First-principles data

Nb5Ge3 (space group P63/mcm), neutral Nb vacancy (8-fold site), 32-atom cell by HISS => density of states within about 0.4 eV of the Fermi level 0.441 states/eV per atom